| crystal | case | method | remark | result |
|---|---|---|---|---|
| Ru | +1% equibiaxial strain in (0001), other strain components zero | PBEsol | without LO-TO splitting | maximum zone-center phonon frequency (no LO-TO splitting) 260 cm^-1 |
| normal spinel MgIn2O4 | - | PBEsol | - | average volume per atom 12.8 Å³/atom |